Computed values

We ran r2SCAN+rVV10 on the (0001) surface of MoSeS (molybdenum sulfoselenide) (P-3m1, no. 164) and found that its ionisation energy is 5.45 eV.
When Cd5OS4 (I-4m2) is calculated with r2SCAN+rVV10, the bulk modulus K is 69 GPa.